First-principles data

| Formula | Case | Method | Remark | Result |
|---|---|---|---|---|
| gaseous Ti(OH)4 | name: tetrahydroxotitanium | ωB97X-D3(BJ) | - | zero-point energy 1.408 eV |
| gaseous GaF3(NCMe) | name: (acetonitrile)trifluorogallium | ωB97X-D3(BJ) | - | zero-point energy 1.465 eV |
| gaseous SiMe2(NiPr2)⁻ | singlet, anion of: (diisopropylamido)dimethylsilicon | ωB97X-D3(BJ) | - | zero-point energy 7.282 eV |
| gaseous SnH2(NMe2)2⁻ | doublet, anion of: bis(dimethylamido)dihydridotin | ωB97X-D3(BJ) | the ion is at best metastable | zero-point energy 4.713 eV |
| gaseous SO2Br2⁻ | doublet, anion of: dibromodioxosulfur | ωB97X-D3(BJ) | - | zero-point energy 0.264 eV; min. harmonic vib. freq. 60 cm-1; highest ν_harm 1363 cm-1 |
| gaseous SiMe2(OSiH3) | name: dimethyl(siloxo)silicon | ωB97X-D3(BJ) | - | zero-point energy 2.832 eV |
| gaseous Hf(NMe2)3(OMe) | name: tris(dimethylamido)(methoxo)hafnium | ωB97X-D3(BJ) | - | zero-point energy 7.791 eV |
| gaseous FeBr(CO)⁻ | triplet, anion of: bromo(carbonyl)iron | ωB97X-D3(BJ) | - | zero-point energy 0.237 eV; min. harmonic vib. freq. 75 cm-1; highest ν_harm 1913 cm-1 |
| gaseous GeHFCl | name: chlorofluorogermyl radical | ωB97X-D3(BJ) | - | zero-point energy 0.289 eV |
| gaseous SbOF3⁻ | doublet, anion of: trifluorooxoantimony | ωB97X-D3(BJ) | - | zero-point energy 0.199 eV; min. harmonic vib. freq. 68 cm-1; highest ν_harm 773 cm-1 |
| gaseous TaO | name: tantalum monoxide | ωB97X-D3(BJ) | - | zero-point energy 0.067 eV; harmonic frequency ω_e 1077 cm-1 |
| gaseous InH(NMe3)⁻ | doublet, in loosely held pieces, anion of: hydrido(trimethylamine)indium | ωB97X-D3(BJ) | the ion is at best metastable | zero-point energy 3.397 eV |
| gaseous WHCl3⁺ | doublet, cation of: trichlorohydridotungsten | ωB97X-D3(BJ) | - | zero-point energy 0.306 eV; min. harmonic vib. freq. 65 cm-1; highest ν_harm 2177 cm-1 |
| gaseous ZrCl(NH2) | name: amidochlorozirconium | ωB97X-D3(BJ) | a ground state's spin is unsure | zero-point energy 0.677 eV; min. harmonic vib. freq. 92 cm-1; highest ν_harm 3635 cm-1 |
| gaseous PdMe⁺ | singlet, cation of: methylpalladium | ωB97X-D3(BJ) | - | zero-point energy 0.954 eV; min. harmonic vib. freq. 570 cm-1; highest ν_harm 3166 cm-1 |
| gaseous MgCl(OSiMe3)⁻ | doublet, anion of: chloro(trimethylsiloxo)magnesium | ωB97X-D3(BJ) | - | zero-point energy 3.164 eV |